When tetragonal Cs₄VS₄ in P4₂/nmc, No. 137 is calculated with r2SCAN+rVV10, the mean local plus induced spin moment per V atom is 1 μB. We ran DFT-r2SCAN on orthorhombic MgAlCrS₄ in Imma, No. 74 and found that its mean local plus induced spin moment per Cr atom is 3 μB. When Rb3TlMn2Br9 in P-3m1 is calculated with DFT-r2SCAN, the mean local plus induced spin moment per Mn atom is 4.52 μB. When rhombohedral La₂Co₃Sn in R3̄m, No. 166 is calculated with DFT-r2SCAN, the mean local plus induced spin moment per Co atom is 1.26 μB. When Na4Cu3FeO8 in R-3m is calculated with r2SCAN+U, the mean local plus induced spin moment per Cu atom is 2 μB and the mean local plus induced spin moment per Fe atom is 5 μB. We ran DFT-r2SCAN on hexagonal Nd₃MnGaS₇ in P6₃, No. 173 and found that its mean local plus induced spin moment per Mn atom is 4.92 μB. We ran DFT-r2SCAN on monoclinic RbCdFe₂Br₈ in C2/m, No. 12 and found that its mean local plus induced spin moment per Fe atom is 4.49 μB. When C6H14ClGdN10O7 in P-1 is calculated with r2SCAN+rVV10, the mean local plus induced spin moment per Gd atom is 7 μB.